monoclinic HfO2 (P21/c, no. 14), S–Zr complex (SO–ZrHf), charge +1, spin 1/2, on the O site with 3 Hf at a mean 2.08 Å, about C1 symmetry, nucleus: O with 3 Hf at 2.06 to 2.23 Å and 1 S at 2.35 Å, 2.35 Å from the atom with the most spin; r²SCAN on HSE06 geometries (remark: this charge is never the stable one; in a test radical the isotropic part was over 25% off the all-electron value); isotropic ¹⁷O HFCC -62.9 MHz; ¹⁷O dipolar hyperfine coupling T (A∥ = a_iso + 2T) -44.3 MHz
an O vacancy near the interface of HfO2 on GaAs(110), 0.0 Å into the GaAs from interface 1, the upper (110) face of GaAs against HfO2, total charge +1, reaction: H in the O vacancy → the vacancy + H on a nearby anion; r²SCAN + harmonic transition-state theory (remark: one path at one site in one model; only H's modes are counted; no tunnelling; not checked against measurements); H/D KIE for the forward step at 125 °C 1.7; H/D KIE for the forward step at 400 °C 1.5; reverse H/D kinetic isotope effect at 125 °C 5.0; reverse H/D kinetic isotope effect at 400 °C 2.6